Y₇Ir₁₆SbO₄₈ [P3̄1m] | r2SCAN meta-GGA | cell volume per atom 12.3 Å3/atom
Cs3KAu2Br2 [P4/mmm], Ca on K's site | a hydrogen-like model (on r2SCAN+rVV10's band mass) (remark: a hydrogen-like estimate) | depth of the impurity donor level below the bottom of the conduction band 0.12 eV | ionization energy of the deepest defect level, measured from the nearer band edge 0.12 eV